{"formula": "rock salt ZnO with Ga on 4.17% of the cation sites and compensating vacancies on 2.08% of the cation sites", "case": "stress-free, one quasi-random Zn45Ga2O48 cell", "xc": "r2SCAN+rVV10", "cell volume divided by the number of cation sites [Å3]": 19.18}
{"formula": "vacant O site near the junction of Al2O3 with the (001) surface of Ge", "case": "interface 2 (lower Ge (001) face vs. Al2O3), 0.6 Å into a-Al2O3, site with bonds to 1 Al and 2 Ge", "xc": "DFT-r2SCAN", "remark": "one site in one model; one charge is only metastable; includes a wider rearrangement of the stack; not converged with the cell's size; the same calculation in HSE06 missed its lab check", "thermodynamic transition level ε(0/-2) relative to the Ge valence band maximum [eV]": 0.61}
{"formula": "α-quartz silica", "case": "substitutional technetium impurity at the silicon site (Tc_Si), q = +1, S = 1, approximate C2 symmetry", "xc": "r2SCAN on HSE06 geometries", "total oxygen spin population [electrons]": 0.61, "total silicon spin population [electrons]": 0.03, "total technetium spin population [electrons]": 1.35}
{"formula": "a-HfO2 with 6.7 OH/nm²", "case": "reaction O-H* + Ta(NtBu)(NEt2)3 → O-Ta(NtBu)(NEt2)2* + HNEt2 (first ligand exchange), surface cell area 1.19 nm²", "xc": "RPBE//r2SCAN+rVV10", "remark": "r2SCAN+rVV10 missed its lab check on barriers; a barrierless path may exist; crowded by its periodic images; one patch of a glass that a learned potential made", "activation energy with respect to the adsorbed reactant [eV]": 0.08, "transition-state energy relative to the separated reactants [eV]": 1.34}
{"formula": "zinc-blende InP", "sg": "F-43m", "case": "Si on In's site next to a vacancy of In, charge -1, spin 1/2, about C1 symmetry, nucleus: P with 3 In at 2.51 to 2.53 Å, 3.95 Å from the atom with the most spin", "xc": "DD-PBE0 on HSE06 geometries", "remark": "the isotropic part lacks core polarization", "isotropic hfcc a(³¹P) [MHz]": 73.0, "³¹P dipolar HFC A_dip (A∥ = A_iso + 2A_dip) [MHz]": 11.2}
{"formula": "H-terminated Si(111) (one H per surface Si atom)", "case": "ordered monolayer of the alkene C13H24 (Si-H* + R-CH=CH2 → Si-CH2CH2R*, R = undec-10-enyl)", "xc": "optB88-vdW on rev-vdW-DF2 geometries", "remark": "not checked against measurements; a small difference, which magnifies errors", "ΔE_rxn per additional molecule for a coverage change from 3.13 to 3.91 nm⁻² (exothermic if negative) [eV]": -3.1, "ΔE_rxn per additional molecule for a coverage change from 3.91 to 5.21 nm⁻² (exothermic if negative) [eV]": 0.5}
{"formula": "clean alpha-Al2O3 (1-102)", "case": "etch step *AlF2 + HF(g) → *AlF2-F + H (on 1 O), where F is shared with Al (HF splitting its H-F bond; once the site has reacted with 2 HF), 1.22 nm² supercell", "xc": "r2SCAN+rVV10", "remark": "not checked against measurements", "adsorption energy E_ads before reaction (negative = exothermic) [eV]": -0.95, "product energy relative to the separated reactants [eV]": -2.14, "reaction energy of the same dissociation, from separated reactants to the lowest product found (bonding may differ from the equation) [eV]": -2.35}
{"formula": "pristine Cu(111)", "case": "W atom (in Cl3W; bonded to 3 Cl, and to 4 Cu of the surface) of the adsorbed product of the step WCl4* → WCl3* + Cl* (earlier: WCl5 dissociates at its bond to Cl), areal coverage of 1.14 per square nanometer", "xc": "PBEsol ΔSCF on r2SCAN+rVV10 geometries", "remark": "its lab check passed, but had no case like this; its calibration, in a metal, may not carry over; the product may have lower forms; about the mean of a spin-split line; less sure for a transition metal in a compound", "BE(W 4f7/2) relative to the Fermi edge with single-line experimental calibration [eV]": 32.12}
{"formula": "wurtzite InN", "sg": "P63mc", "case": "interstitial Au", "xc": "DFT-HSE06", "closest gold–nitrogen distance, charge state +1 [Å]": 2.00}
{"formula": "vacancy-compensated La-doped Pca2₁ HfO2, La on 6.25% of cation sites and vacancies on 1.56% of O sites", "case": "(111) film with εxx = εyy = +2% in the film plane, one Hf30La2O63 SQS supercell, homogeneous reversal via space group Pbcm, O atoms traversing the cation planes", "xc": "r2SCAN+rVV10", "V/N_cation at the transition state [Å3]": 33.98, "computed electronic band gap (at the transition state) [eV]": 4.0}
{"formula": "CdTe (F-43m) with Br on 1.56% of the Te sites (2.3×10²⁰ cm⁻³)", "case": "periodic array of neutral dopants, at the undoped r2SCAN+rVV10 lattice, no spin-orbit coupling", "xc": "DFT-r2SCAN", "remark": "not checked against measurements", "computed intrinsic band gap of the host material [eV]": 1.208}
{"formula": "amorphous phase of In-Ga-Zn-O with 5:1:6 cation stoichiometry", "case": "O atom (bonded to 1 In and 3 Zn at 1.94 to 2.14 Å), defect-free, melt-quenched sample 6", "xc": "r2SCAN with semicore states", "remark": "such values missed their lab check; a learned potential made the glass; the sign means little, as η is near 1", "¹⁷O quadrupolar coupling constant C_Q [MHz]": 1.27}
{"formula": "breakdown of RuCl2(CO)3* into RuCl2(CO)2* and CO* on an Ru(0001) surface carrying a preadsorbed Zn layer of 15.7 atoms per nm²", "case": "1.02 nm² surface supercell", "xc": "harmonic transition-state theory on RPBE//rev-vdW-DF2", "remark": "it may split as it lands; may be too fast, as any rise to the separated fragments isn't counted", "log10 of the forward rate constant in s⁻¹ at 200 °C": -1.9, "log10 of the forward rate constant in s⁻¹ at 300 °C": 0.7, "log10 of the forward rate constant in s⁻¹ at 400 °C": 2.6}
{"formula": "monoclinic ZrO2", "sg": "P21/c", "case": "As on O's site, on the O site with 4 Zr neighbours at a mean 2.21 Å, net spin 0 μB at charge +3 and 1 μB at charge +2, in a metastable form at charge +2", "xc": "DFT-r2SCAN", "remark": "it has rearranged away from the named sites; one charge is never the lowest (negative U); the host also self-traps holes; such energies were too low in their lab check", "vertical optical emission energy, defect to valence band, charge +2 before capture [eV]": 2.83}
{"formula": "CH2NCH* → CHNCH* + H* on Pt(111)", "xc": "optB88-vdW//rev-vdW-DF2", "remark": "the same calculation in rev-vdW-DF2 missed its lab check", "transition-state energy relative to the adsorbed reactant [eV]": 0.83}
{"formula": "the gas-phase abstraction BCl3 + GeH3 → BCl2 + GeH3Cl", "xc": "PW6B95-D3(BJ)//ωB97X-D3(BJ)", "remark": "the same calculation in ωB97M-V missed its lab check on activation energies; the saddle lies below the separated products", "enthalpy barrier at 298 K with respect to the free reactants on the doublet potential energy surface [kJ/mol]": 82.9}